Calculated properties

Crystal, Space group, Case, Method, Remark, Result
amorphous 2:1:1 indium-gallium-zinc oxide, -, "O atom (of a hydroxyl; neighbours Zn at 2.04 Å (which has 4 O), In at 2.19 Å (5 O), In at 2.48 Å (6 O); H at 0.981 Å; 0.98 Å from the defect) at interstitial H (charge -1; as a hydroxyl; nearest metals Zn at 2.6 Å, In at 2.7 Å, In at 3.0 Å, In at 3.1 Å and In at 3.1 Å)", LAK ΔSCF on r2SCAN geometries, "a learned potential made the glass; metals trap two of the electrons, and in HSE06 such forms are almost never as stable as charge +1; includes a lasting rearrangement of the glass; without the cell's charged background, about 0.2 eV higher per unit of positive charge", O 1s binding energy relative to the average for oxygen in the defect-free film 1.55 eV
SiF4 on the clean wurtzite ZnO(10-10) surface, -, "adsorbed as the whole molecule, 0.75 per square nanometre", r2SCAN+rVV10, -, surface deformation energy 0.80 eV; molecular deformation energy on adsorption 3.51 eV; interaction energy of the deformed adsorbate and surface -6.21 eV; adsorption energy contribution from nonlocal vdW correlation -0.27 eV; ΔE_ZPE on adsorption 0.02 eV; highest adsorbate harmonic frequency 991 cm-1
GaAs, No. 216, "substitutional Ni on the Ga site at the Ga core of the undissociated 60° dislocation, Burgers vector 1/2⟨110⟩, line along ⟨110⟩, glide plane (111), core structure: glide set, with a 5/7 ring and a single period, one defect per 16.0 Å of line", HSE06 on r2SCAN geometries, "the same calculation in r2SCAN missed its lab check in Si; includes the potential of a charged line, which depends on the cell", "defect–dislocation interaction energy at defect charge q = -1, with attraction counted as positive 0.59 eV"
amorphous In-Ga oxide (In:Ga = 2:1), -, "O atom (of a hydroxyl; neighbours In at 2.09 Å (which has 5 O), In at 2.14 Å (6 O), In at 2.55 Å (6 O); H at 0.992 Å; 0.99 Å from the defect) at interstitial H (charge +1; as a hydroxyl; nearest metals In at 2.5 Å, In at 2.5 Å, In at 2.8 Å, In at 3.0 Å and In at 3.1 Å)", DFT (r2SCAN), "such values missed their lab check; a learned potential made the glass; the sign means little, as η is near 1", NQCC C_Q for ¹⁷O 4.69 MHz; EFG tensor asymmetry 0.99
2H-AlN, -, "S–Si defect pair (S(N)–Si(Al)), charge +1, spin 1/2, about Cs symmetry, nucleus: Al with 4 N at 1.87 to 1.90 Å, 4.94 Å from the atom with the most spin, mean of 2 alike", DD-PBE0 on HSE06 geometries, the isotropic part lacks core polarization, a_iso(²⁷Al) 23.0 MHz; axial part b of the aluminum-27 hyperfine interaction (A∥ = A_iso + 2b) 1.17 MHz
a-Si3N4 with coverages of 4.3 nm⁻² for F and 4.3 nm⁻² for NH, -, "etch step (*N)2(*NH)SiF + HF(g) → (*N)2SiF2···*NH2 (HF adding across the Si-N back bond (to *NH)), Si centre, starting bond lengths Si–F 1.59 Å, Si–N 1.69, 1.80 and 1.84 Å, surface area per cell 1.16 nm²", RPBE//r2SCAN+rVV10, "r2SCAN+rVV10 missed its lab check on barriers; its edge-sharing tetrahedra may be unusually reactive; one patch of a glass that a learned potential made; one site of one small amorphous model; other bonds change too; the surface is metastable, as it has a lower form", back-reaction barrier 4.20 eV
R3m-phase InGaZnO4 doped on the O site at I/(I + O) = 2.78 at.% (1.4×10²¹ I atoms/cm³), -, "crystal with Ga and Zn in separate layers, periodic array of neutral dopants, site beside 1 Ga and 3 Zn, at the undoped r2SCAN lattice", DFT (r2SCAN), not checked against measurements, average linear lattice strain if the cell were allowed to relax 1.139 %; Δc/c upon cell relaxation 2.094 %; relative change in lattice parameter perpendicular to c at zero stress 0.661 %; linear lattice strain per unit dopant concentration 8.36 Å3; computed bandgap shift caused solely by the dopants' lattice strain -0.156 eV
zinc blende ZnSe, -, "Zn-site Ti, ground-state structure at each charge state q", DD-r2SCAN, not checked against measurements, "relaxation volume in charge state 0 9.2 Å3; dE_f/dε for biaxial strain in the (001) plane, tension positive, q = 0 -32 meV/%; dE_f/dε (uniaxial stress ∥ [110], tensile ε > 0, q = 0) -16 meV/%"
MgZn3Se4, P-43m, "C on Mg's site, an ordered alloy, with the pure elements as reservoirs", r2SCAN with HSE06 band edges, not checked against measurements, formation energy with the Fermi level at midgap 7.77 eV; equilibrium charge state for a mid-gap Fermi level 1 e
clean Mo(110) surface, -, "band of the C-C stretch of CH3 bonded to C (mixed with the bend of CH bonded to two C and O; rock of CH3 bonded to C; the higher in wavenumber of 2 such; one mode per cell) at the reacting site after the step AlMe2(OiPr) → AlMe(OiPr)* + Me*, computational cell 1.1 nm² in area", DFT (PBEsol), such values missed their lab check in r2SCAN+rVV10; the product may have lower forms, harmonic normal-mode frequency 1109 cm-1
SiO2-covered GaN(1-100), -, Si atom (bonded to 4 O at 1.57 to 1.82 Å; 2.7 Å from the defect's centre; 5.3 Å into the amorphous SiO2 from the interface) at an O vacancy (charge +2; 4.3 Å into the amorphous SiO2 from the interface) in a stack, r2SCAN ΔSCF on HSE06 geometries, atoms' shifts narrowly missed their lab check; one small model of the interface; the frozen core made Si's shifts 12% too large in test molecules; not converged with the cell's size, EB − ⟨EB⟩ for Si 2p (average taken inside the amorphous SiO2 without the defect) 2.12 eV
wurtzite GaN, P63mc, "Mn on Ga's site next to P on N's site, charge 0, spin 2, about C3v symmetry, nucleus: Ga with 4 N at 1.93 to 1.98 Å, 2.86 Å from the atom with the most spin, mean of 3 alike", r2SCAN on HSE06 geometries, "the sign means little, as η is near 1", e²qQ/h for ⁶⁹Ga 7.95 MHz
substitutional P on the Ni site at the Σ7(321)[-111] symmetric tilt grain boundary in CsCl-type NiAl, -, 3.26 solute atoms/nm², r2SCAN + Landauer transport, this method missed its lab check on pure metals' clean boundaries; the solute changed the boundary's structure; may not be converged, solute contribution to the specific grain boundary resistance 0.492 fΩ m²; ASR (area-specific resistance) 1.23 fΩ m²; mean reflection coefficient for electrons 56.3 %; Landauer–Büttiker conductance per unit area 0.4570 ×10¹⁵ S/m²
Mg diffusion along the Σ3(111)[1-10] symmetric tilt GB in fcc Cu, -, -, RPBE, the same calculation in r2SCAN missed its lab check, "diffusion activation energy along [1-10], including any defect formation 1.51 eV; diffusion activation energy along [11-2], including any defect formation 1.51 eV; activation energy in the easiest direction minus the bulk value -0.04 eV; activation energy in the easiest direction minus the bulk value, plus the segregation energy -0.04 eV"
clean Al(111) surface, -, "N atom (bonded to 3 Al of the surface) of reacted NO (split into N (on Al) and O (on Al)), adsorbate coverage of 0.91 per nm²", RPBE ΔSCF on r2SCAN+rVV10 geometries, "its lab check passed, but had no case like this; other products may be lower", N 1s core-level binding energy relative to EF (calibrated against one experimental peak) 395.60 eV
α-Al2O3, R-3c, "Ga on Al's site next to N on O's site, charge +2, spin 1/2, about C1 symmetry, nucleus: N with 1 O at 1.44 Å and 3 Al at 1.96 to 2.10 Å, part of the defect and with the most spin", hybrid DFT (HSE06), -, isotropic hyperfine parameter A_iso of ¹⁴N 31.4 MHz; dipolar hyperfine coupling T of ¹⁴N (A∥ = A_iso + 2T) 39.6 MHz; ¹⁴N quadrupole coupling constant e²qQ/h -7.63 MHz; asymmetry parameter of the electric-field-gradient (EFG) tensor 0.55; atomic spin population (Voronoi partitioning) 0.732 electrons; atomic s spin population ρs (PAW sphere) 0.021 electrons
Sn-N cleavage by aqueous HF2⁻ etchant on surface-oxidized Sn nitride (surface cluster model SnF3-NHSn(OH)3), -, "with 3 extra explicit water molecules and 1 M etchant, route where the new group first attaches to the metal", LC-ωPBE-D3(BJ)/SMD//B3LYP-D4, "this method missed its lab check; includes the metal's uptake of water; the metal may hold too few waters; forms with a further bridge, which can be much lower, were left out", "Gibbs free energy of association of the separated reactants into the reactant complex at 25 °C -159.0 kJ/mol; Gibbs free energy of the first transition state (Sn-F bond formation and H transfer) relative to the separated reactants at 25 °C -123.7 kJ/mol; ΔG for forming the first intermediate, with the bond unbroken and a new non-water ligand on the metal, from the separate reactants at 25 °C -202.7 kJ/mol; Gibbs energy of the second transition state relative to the separated reactants (Sn-F forms, Sn-O breaks and H transfer, 25 °C) -129.2 kJ/mol; Gibbs energy of the 2nd intermediate with respect to the infinitely separated reactants at 25 °C (bond retained, new group other than water coordinated to the metal) -221.9 kJ/mol; Gibbs energy of the third transition state relative to the separated reactants (Sn-O forms, Sn-N breaks and H transfer, 25 °C) -105.0 kJ/mol"
amorphous 2:3:1 indium-gallium-zinc oxide, -, "O atom (bonded to 2 In and 2 Ga; 3.65 Å from the defect) at an O vacancy holding two H (charge +2; as one H on metal and a hydroxyl; the missing O was bonded to 1 In and 2 Ga; nearest metals Ga at 1.8 Å, In at 2.2 Å, Ga at 2.5 Å, Ga at 3.4 Å and Ga at 3.8 Å)", HSE06 on r2SCAN geometries, "such values missed their lab check; a learned potential made the glass; the sign means little, as η is near 1", NQCC C_Q for ¹⁷O 2.64 MHz
4H-SiC, -, "Sc–C defect pair (Sc(Si)–C(i)), ground-state structure at each charge state q", hybrid DFT (HSE06), not checked against measurements, "relaxation volume in charge state 0 19.4 Å3; dE_f/dε for biaxial strain in the (001) plane, tension positive, q = 0 -717 meV/%; dE_f/dε for uniaxial stress ∥ [100] (ε > 0 in tension, q = 0, min. over orientations) -331 meV/%; strain derivative of the defect formation energy for uniaxial stress along [100] (tensile strain positive), charge state 0, maximum over defect orientations -189 meV/%"
vitreous La2Hf2O7, -, "reaction La-O + HF → La-F + H-O of one molecule with one La-O bond, one representative site: d(La–O) = 2.58 Å, attacked La neighbors 9 O, leaving O neighbors 2 Hf + 2 La, ∠La–O–X = 92°, 98°, 140° from this bond", r2SCAN on r2SCAN+rVV10 geometries, the same calculation in r2SCAN+rVV10 missed its lab check on reaction energies; a learned potential made the glass; other bonds change too; the search is unsure in glasses with a metal; the molecule falls apart with no barrier; the attacked bond doesn't fully break, product-state energy with the free molecule plus empty glass as the zero of energy (negative = more stable) -0.65 eV
CHCHCC adsorbate on Ir(100), -, -, rev-vdW-DF2, -, closest C(ads)–Ir(surf) contact 2.01 angstrom; longest C-C bond length in the adsorbate 1.48 angstrom; carbon–hydrogen bond length in the adsorbate 1.10 angstrom
monoclinic HfO2, -, "Al–Al defect pair (Al(Hf)–Al(Hf)), net magnetization 1 μB (q = -1), 0 μB (q = -2), metastable geometry for q = -1", HISS, one charge is never the lowest (negative U), ΔQ in the one-dimensional configuration coordinate diagram (-1/-2) 3.00 amu^½ Å; maximum ionic displacement between the -1 and -2 charge states 0.18 angstrom
S diffusion along the Σ3(112)[1-10] symmetric tilt GB in fcc Rh, -, -, DFT (r2SCAN), this method missed its lab check, "diffusion activation energy along [1-10], including any defect formation 0.75 eV; diffusion activation energy along [11-1], including any defect formation 2.23 eV; activation energy in the easiest direction minus the bulk value -1.42 eV; activation energy in the easiest direction minus the bulk value, plus the segregation energy -2.65 eV"
HfZrO4, Pc, "Ga on Hf's site next to Ti on Hf's site, polar orthorhombic phase, Hf and Zr in alternate (001) planes, charge 0, spin 1/2, about C1 symmetry, nucleus: Hf with 7 O at 2.10 to 2.28 Å, 3.5 Å from the atom with the most spin", PBEsol on HSE06 geometries, "hardly checked against measurements for such a metal; a lower, rearranged state exists; the isotropic part lacks core polarization", A_iso(¹⁷⁷Hf) -13.2 MHz; ¹⁷⁷Hf dipolar HFC A_dip (A∥ = A_iso + 2A_dip) 0.29 MHz